DFT results

Crystal	System	Functional	Remark	log10(R_Cu(111)/R_SiOCH) for uptake at 150 °C	log10(R_Cu(111)/R_SiOCH) for uptake at 250 °C	log10(R_Cu(111)/R_SiOCH) for uptake at 350 °C
pristine Cu(111) against a methylated amorphous SiO2 model of SiOCH bearing 2.8 Si-CH3 and 1.4 OH groups per nm²	initial uptake of RuO4 after the inhibitor pyrrole (100 Pa; a layer with a one-molecule gap in each cell wherever it stays), P_prec = 10 Pa	transition-state theory on optB88-vdW//r2SCAN+rVV10 (no better than guessing on published processes)	r2SCAN+rVV10 missed its lab check on sticking probabilities; first steps on ideal surfaces, not a film's selectivity; one patch of a glass that a learned potential made; the slab may have a lower form; this approach missed its lab check on selectivity; uptake on Cu(111) is rough; uptake on SiOCH may be too low	12.0	10.5	9.5